Computed values

Crystal	Space group	Case	Functional	Result
full-Heusler ZrNi2In	-	-	PET-OMat-S (machine-learned potential)	formation energy from the elements -0.4 eV per atom
AuGeP	R3m	-	PBEsol	second-order elastic constant C13 41.63 GPa; second-order elastic constant C33 345.8 GPa; second-order elastic constant C44 14.31 GPa; Poisson's ratio (Voigt–Reuss–Hill average) 0.302; polycrystalline P-wave velocity 3.947 km/s; vt (polycrystal) 2.101 km/s
Ga3Al4Sb7	R3m	-	PBEsol	vt (polycrystal) 2.499 km/s; ΘD (elastic) 269.5 K
NaBaAgSnS4	I-4	under 1 GPa pressure	PBEsol	lowest optical phonon frequency at Γ (imaginary shown as negative) 35.64 cm^-1; ⟨ε∞⟩ 6.159; long-wavelength index of refraction (isotropic average) 2.482; birefringence Δn (ne − no) -0.145